First-principles data

Calculations on the aqueous cleavage of the Sn-O bond of SnF3-OSn(OH)3 (a cluster model of SnO2) by OH⁻ (3 further explicit waters, etchant at 1 mol/L, hydrolysis) with r2SCAN-D4/SMD//B3LYP-D4 (remark: this method missed its lab check; the change with temperature is unreliable; the metal has fewer neighbors than in many solids, so may react far more easily than its film; the metal may hold too few waters; ωB97M-V's barriers on metals are below measured ones; forms with a further bridge, which can be much lower, were left out) yield a log10 of the Eyring rate per bond in s⁻¹ (80 °C, 1 mol/L of etchant) of 2.0.

With B3LYP-D4/C-PCM, we obtain for the second transition state in the aqueous cleavage of the Si-C bond of SiF3-CH2F (a cluster model of a low-k film, as made or after a plasma) by acid hydrolysis with H3O⁺ (3 further explicit waters, etchant at 1 mol/L, associative path; at this point: 2 H transfers) a Si-C distance (bond to the leaving group) of 1.883 Å and a magnitude of the imaginary frequency of 74 cm-1.

Calculations on an O atom (neighbours Ga at 1.96 Å (which has 4 O), Zn at 1.97 Å (4 O), Zn at 2.14 Å (4 O), Zn at 2.14 Å (4 O); 1.78 Å from the defect) at an O vacancy (charge +2; the missing O was bonded to 1 Ga and 3 Zn; nearest metals Ga at 1.8 Å, Zn at 2.0 Å, Zn at 2.3 Å, Zn at 2.5 Å and Ga at 2.9 Å) in amorphous In-Ga-Zn oxide (In:Ga:Zn = 1:1:4) with LAK on r2SCAN geometries (remark: such values missed their lab check; a learned potential made the glass) yield a quadrupole coupling C_Q of ¹⁷O of -3.99 MHz and a field-gradient asymmetry η of 0.59.

With HSE06 hybrid DFT, we obtain for a complex of Ti on the Si site and S on the C site in 4H-SiC (space group No. 186) (4H polytype, charge +1, spin 1/2, on the quasi-cubic site of C and the quasi-cubic site of Si, about Cs symmetry, nucleus: Si with 4 C at 1.83 to 1.91 Å, 3.23 Å from the atom with the most spin, mean of 2 alike) (remark: not fully relaxed; the isotropic part lacks core polarization) a principal ²⁹Si hyperfine value (smallest in size) of -10.1 MHz, a principal ²⁹Si hyperfine value (middle in size) of -10.8 MHz and a principal ²⁹Si hyperfine value (largest in size) of -13.3 MHz.